Calculated properties

Formula; Functional; Bulk elastic modulus [GPa]
orthorhombic thulium cobaltite; r²SCAN+U; 231